First-principles data

crystal & case & functional & remark & initial-state O 1s binding-energy shift (relative to its element's mean in the defect-free film) [eV] & initial-state O 1s binding-energy shift (relative to the same atom without the defect) [eV] \\
\hline
amorphous indium gallium zinc oxide with an atomic ratio of In:Ga:Zn = 2:1:1 & O atom (bonded to 1 In, 1 Ga and 2 Zn; 2.95 Å from the defect) at an O vacancy holding one H (charge -1; as H on metal; the missing O was bonded to 1 Ga and 2 Zn; nearest metals Zn at 1.6 Å, Ga at 1.6 Å, Zn at 2.2 Å, Zn at 2.6 Å and In at 3.3 Å) & r²SCAN & not checked against measurements; a learned potential made the glass; the structure isn't a minimum in HSE06; it may ionize in a larger cell; metals trap two of the electrons, and in HSE06 such forms are almost never as stable as charge +1; without the cell's charged background, about 0.2 eV higher per unit of positive charge; with the core hole its sign may differ & 0.37 & 0.03 \\
amorphous indium gallium zinc oxide with an atomic ratio of In:Ga:Zn = 4:2:3 & O atom (bonded to 3 In and 1 Zn; 3.16 Å from the defect) at an O vacancy holding one H (charge +1; as H on metal; the missing O was bonded to 3 In; nearest metals In at 2.0 Å, In at 2.2 Å, In at 2.2 Å, Ga at 3.0 Å and Zn at 3.1 Å) & r²SCAN & not checked against measurements; a learned potential made the glass; without the cell's charged background, about 0.2 eV higher per unit of positive charge; with the core hole its sign may differ & -0.01 & 0.15 \\
amorphous In-Ga oxide (In:Ga = 1:1) & O atom (bonded to 1 In and 2 Ga; 3.64 Å from the defect) at interstitial H (charge +1; as a hydroxyl; nearest metals In at 2.7 Å, In at 2.7 Å, In at 2.7 Å, Ga at 3.0 Å and In at 3.3 Å) & r²SCAN & not checked against measurements; a learned potential made the glass; without the cell's charged background, about 0.2 eV higher per unit of positive charge; with the core hole its sign may differ & -0.15 & -0.01 \\
InGaZnO4 in the amorphous phase & O atom (bonded to 2 Ga and 1 Zn; 3.77 Å from the defect) at an O vacancy holding one H (charge -1; as H on metal; the missing O was bonded to 1 Ga and 2 Zn; nearest metals Zn at 1.9 Å, Ga at 2.0 Å, Zn at 2.1 Å, Ga at 2.6 Å and Zn at 2.9 Å) & r²SCAN & not checked against measurements; a learned potential made the glass; metals trap two of the electrons, and in HSE06 such forms are almost never as stable as charge +1; includes a lasting rearrangement of the glass; without the cell's charged background, about 0.2 eV higher per unit of positive charge; with the core hole its sign may differ & -0.12 & -0.32 \\
amorphous indium gallium zinc oxide with an atomic ratio of In:Ga:Zn = 3:2:1 & O atom (bonded to 2 In and 1 Zn; 2.77 Å from the defect) at interstitial H (charge -1; as H on metal; nearest metals In at 1.7 Å, In at 2.0 Å, Ga at 2.6 Å, Ga at 2.7 Å and Ga at 3.5 Å) & r²SCAN & not checked against measurements; a learned potential made the glass; usually not the lowest form at this charge; without the cell's charged background, about 0.2 eV higher per unit of positive charge; with the core hole its sign may differ & -0.71 & -0.34 \\
amorphous In-Ga oxide (In:Ga = 3:1) & O atom (bonded to 3 In; 2.87 Å from the defect) at interstitial H (charge +1; as a hydroxyl; nearest metals In at 2.5 Å, In at 2.7 Å, In at 2.7 Å, In at 2.9 Å and In at 3.0 Å) & r²SCAN & not checked against measurements; a learned potential made the glass; includes a lasting rearrangement of the glass; without the cell's charged background, about 0.2 eV higher per unit of positive charge; with the core hole its sign may differ & 0.33 & 0.23 \\
Ga2O3 in the amorphous phase & O atom (bonded to 3 Ga; 2.83 Å from the defect) at interstitial H (charge +1; as a hydroxyl; nearest metals Ga at 2.5 Å, Ga at 2.6 Å, Ga at 2.9 Å, Ga at 3.0 Å and Ga at 3.3 Å) & r²SCAN & not checked against measurements; a learned potential made the glass; without the cell's charged background, about 0.2 eV higher per unit of positive charge; with the core hole its sign may differ & 0.12 & 0.07 \\
amorphous indium gallium zinc oxide with an atomic ratio of In:Ga:Zn = 1:2:1 & O atom (bonded to 3 In and 1 Ga; 3.71 Å from the defect) at interstitial H (charge +1; as a hydroxyl; nearest metals In at 2.5 Å, Ga at 2.5 Å, In at 2.6 Å, Ga at 3.0 Å and Ga at 3.0 Å) & r²SCAN & not checked against measurements; a learned potential made the glass; includes a lasting rearrangement of the glass; without the cell's charged background, about 0.2 eV higher per unit of positive charge; with the core hole its sign may differ & 0.32 & 0.04 \\